Calculated properties

HSE06 predicts that the (110) face of Au3MgZr2 [P4/mmm, tetragonal] (8.7 Å thick) has a work function φ of 3.87 eV.
HSE06 gives a neutral In-on-Ir antisite in IrCuIn4 [Fmmm] (24-atom cell) a density of states within about 0.4 eV of the Fermi energy of 0.379 states/eV per atom.
HSE12s gives the (100) face of Co2Ni3Pt2 [C2/m, monoclinic] (4.0 Å thick) a density of states within about 0.2 eV of the Fermi energy of 0.258 states/eV per atom, an electron spin polarization in an energy window around E_F of 4.97 % and a maximum spin magnetic moment on a single atom of 2.604 Bohr magnetons.
HSEsol+SOC gives the (101) face of Ba5GaMg4 [P4/mmm, tetragonal] (8.1 Å thick) a work function φ of 2.68 eV.
PBEsol predicts that the (110) face of Nb2VW [Fm-3m, cubic] (6.7 Å thick) has a density of states within about 0.2 eV of the Fermi energy of 1.244 states/eV per atom.
r2SCAN gives Mn_Cu in Cu6Se8SnW [F-43m, cubic] (sublattice concentration 1/24) a lattice constant a of 11.31 Å, an average of the 4 shortest interatomic distances from the doping site of 2.496 Å and a change in cell volume per atom of 0.408 %.
r2SCAN predicts that the (010) face of BiSc6Se3 [P2_1/m, monoclinic] (7.7 Å thick) has a surface energy per unit area of 1.00 J/m2.
PBEsol gives the (100) surface of Pt4CuAl3 [Fmmm] (4.0 Å film) a calculated band gap of 0.00 eV.
r2SCAN predicts that neutral B_Fe (14-fold site) in B5Fe12Si [Immm, orthorhombic] (36-atom simulation cell) (remark: doubtful: the cells may differ in a second way, such as a distortion that only some of them made, so their differences needn't come from the stated change) has a density of states within about 0.4 eV of the Fermi energy of 0.520 states/eV per atom, an electron spin polarization in an energy window around E_F of -32.36 %, a total spin moment per cell of 52.47 Bohr magnetons and a maximum spin magnetic moment on a single atom of 2.706 Bohr magnetons.
r2SCAN predicts that a neutral Ga interstitial in Sr2IrGa2 [C2/m] (30-atom cell) has a largest displacement of a host atom of 0.511 Å.
PBEsol gives Cu2Hf3PtZn3 [P-62m, hexagonal] a volume of 15.9 Å³/atom.
r2SCAN+rVV10 predicts that neutral Co_Ac in Ac2CoO6Sn [C2/m, monoclinic] (30-site supercell, all Δμ = 0 relative to the elemental phases) (remark: not the ground state; doubtful: it includes the strain energy of another functional's geometry) has an E_form of 8.22 eV.
BEEF-vdW predicts that Al3CoNi3Pt [P4mm, tetragonal] has a calculated band gap of 0.00 eV.
PBEsol gives a (001) slab of CrHfP (t ≈ 8 Å, outermost Hf atoms replaced with Zr) a calculated band gap of 0.00 eV.
r2SCAN+rVV10 gives NbRh8 [I4/mmm, tetragonal] a density of states within about 0.2 eV of the Fermi energy of 1.036 states/eV per atom.
HSE06 predicts that Zr_Al (site 2 of 3) in Al6Fe [Cmcm, orthorhombic] (sublattice concentration 1/24) has a density of states within about 0.4 eV of the Fermi energy of 0.274 states/eV per atom.
r2SCAN+SOC predicts that neutral Mo_i in In3MoZr4 [P4/mmm, tetragonal] (32-atom simulation cell) has a density of states within about 0.4 eV of the Fermi energy of 0.560 states/eV per atom.
r2SCAN predicts that neutral Mg_Pt (site 2 of 3) in AuMg2Pt5 [Pbam, orthorhombic] (32-atom simulation cell) has a density of states within about 0.4 eV of the Fermi energy of 0.639 states/eV per atom.
vdW-DF-C09 gives the (100) face of PRuSrZn [P4/nmm, tetragonal] (11.8 Å thick) a calculated band gap of 0.00 eV.
PBEsol gives a neutral H interstitial in CaTl2Br4 [P-1] (35-atom cell) (remark: doubtful: the moment doesn't fit the electron count, so bands are partly filled on this k-mesh) a total spin moment per cell of 0.750 Bohr magnetons and a maximum spin magnetic moment on a single atom of 0.116 Bohr magnetons.
PBEsol predicts that Al_In in C2InSnTi4 [P-6m2, hexagonal] (sublattice concentration 1/4) has a substitution energy E_sub of 0.06 eV.
vdW-DF2 gives Zr substituting for Ba (6-fold site) in Ba3V2O8 [R-3m] (8.33% Zr) a total spin moment per cell of 2 Bohr magnetons.
HSE06 gives neutral In_Sn in InSnSr2 [Fm-3m, cubic] (32-site supercell, all Δμ = 0 relative to the elemental phases) (remark: doubtful: it includes the strain energy of another functional's geometry) an E_form of 0.21 eV.
HSE06 gives La_Ca in Ca2Cu4Ge4Y [C2/m, monoclinic] (sublattice concentration 1/6) a substitution energy E_sub of -1.00 eV.